Relaxed structures from a DFT study of the reaction SiH2Cl2* → SiH2Cl* + Cl* on Ru/Si-terminated CsCl-type RuSi(110) precovered with 2.1 tmm per nm²

They can include metastable forms and reference structures, such as a clean host or a free molecule. Learned potentials proposed many of the starting structures, and made any amorphous part.

A slab (C8H12Ru32Si32), relaxed in rev-vdW-DF2 with the first 32 atoms held:
84
Lattice="10.1525 0 0 -3.3842 9.5719 0 0 0 22.5" pbc="T T F"
Ru 0.846 1.196 6
Si 3.384 1.196 6
Ru 5.922 1.196 6
Si 8.46 1.196 6
Si 0 3.59 6
Ru 2.538 3.59 6
Si 5.076 3.59 6
Ru 7.614 3.59 6
Ru -0.846 5.982 6
Si 1.692 5.982 6
Ru 4.23 5.982 6
Si 6.768 5.982 6
Si -1.692 8.375 6
Ru 0.846 8.375 6
Si 3.384 8.375 6
Ru 5.922 8.375 6
Si 0 0 8.072
Ru 2.538 0 8.072
Si 5.076 0 8.072
Ru 7.614 0 8.072
Ru -0.846 2.393 8.072
Si 1.692 2.393 8.072
Ru 4.23 2.393 8.072
Si 6.768 2.393 8.072
Si -1.692 4.786 8.072
Ru 0.846 4.786 8.072
Si 3.384 4.786 8.072
Ru 5.922 4.786 8.072
Ru -2.538 7.179 8.072
Si 0 7.179 8.072
Ru 2.538 7.179 8.072
Si 5.076 7.179 8.072
Ru 0.868 1.168 10.083
Ru 5.892 1.211 10.099
Ru 2.571 3.577 10.082
Ru 7.58 3.6 10.082
Ru -0.868 6.01 10.082
Ru 4.259 5.966 10.099
Ru 0.821 8.397 10.099
Ru 5.947 8.352 10.099
Si 3.368 1.206 10.23
Si 8.457 1.192 10.161
Si -0.001 3.589 10.164
Si 5.075 3.588 10.213
Si 1.694 5.985 10.162
Si 6.783 5.97 10.23
Si -1.693 8.374 10.213
Si 3.383 8.374 10.174
Ru 9.291 2.372 12.08
Ru 0.858 4.804 12.081
Ru 2.538 7.178 12.117
Ru 4.229 9.57 12.117
Ru 2.55 0.002 12.214
Ru 4.228 2.379 12.215
Si 6.764 2.394 12.23
Si 3.385 4.782 12.23
Ru 5.921 4.798 12.214
Si -0.005 7.178 12.231
Si 5.035 7.206 12.2
Ru 7.601 7.172 12.215
Si 1.732 9.542 12.2
Si -3.382 9.568 12.23
Si 1.607 2.448 12.535
Si -1.612 4.724 12.539
C 2.66 0.167 14.466
C 2.823 1.585 14.538
C 4.103 2.22 14.466
C 1.615 2.435 14.509
C -1.628 4.729 14.513
C 6.037 4.957 14.467
C 7.32 5.585 14.54
C 7.492 7.003 14.467
H 4.955 1.607 14.782
H 5.188 5.575 14.779
H 6.631 7.602 14.781
H 0.141 9.144 14.78
H 0.715 1.955 14.911
H 4.122 3.24 14.853
H 1.761 3.442 14.917
H 8.371 3.721 14.915
H 6.011 3.938 14.853
H -0.727 5.202 14.922
H -1.706 7.361 14.854
H -1.677 9.374 14.852
